{"compound": "CoNi₂", "space_group": "Immm", "system": "(001) surface", "method": "r2SCAN", "work function [eV]": 4.50}
{"compound": "Ba₃Pd₂Au₃", "space_group": "Cmcm", "method": "r2SCAN, from the optical spectrum", "plasma energy of the free electrons [eV]": 2.46}
{"compound": "Ta₈B₁₁", "space_group": "Imm2", "method": "r2SCAN", "width of the hyperbolic range of photon energy [eV]": 0.00, "chroma C*": 2, "lightness L*": 77, "redness a*": 0.00, "yellowness b*": 2, "ratio of the second-greatest to the greatest of the three principal plasma energies": 0.91}
{"compound": "Li₇NbO₆", "space_group": "R3", "method": "r2SCANh", "calculated least direct gap [eV]": 5.42, "density [g/cm³]": 3.11, "energy above competing phases [meV/atom]": 40}
{"compound": "V₄Mo₂O₁₃", "space_group": "P1", "method": "r2SCAN+U", "density [g/cm³]": 4.25, "energy above competing phases [meV/atom]": 101}
{"compound": "Th₆IrSn₂", "space_group": "P-62m", "method": "r2SCAN, with independent particles", "film's extinction coefficient k at 365 nm": 2.76, "film's refractive index n at 365 nm": 2.04}
{"compound": "Hf3ZrN4", "space_group": "Pm-3m", "method": "r2SCAN", "root-mean-square Fermi velocity [10⁵ m/s]": 10.94, "plasma frequency along a [eV]": 9.03, "plasma frequency along b [eV]": 9.03, "plasma frequency along c [eV]": 9.03}
{"compound": "CaLaFeMoO₆", "space_group": "P2₁", "method": "r2SCAN+U", "volume [Å³/atom]": 12.2}
{"compound": "rhombohedral germanium(II) selenide", "space_group": "R3m", "system": "(02-21) surface", "method": "r2SCAN+D4", "surface energy [J/m2]": 0.45}
{"compound": "La₆FeSn₂", "space_group": "P-62m", "method": "r2SCAN", "bulk modulus [GPa]": 45}
{"compound": "BaMn2As2", "space_group": "P-3m1", "system": "(10-11) surface", "method": "r2SCAN", "ionization potential [eV]": 3.23}
{"compound": "magnesium indium telluride", "space_group": "I-4", "method": "HSE06 with spin-orbit coupling", "calculated band gap [eV]": 1.71}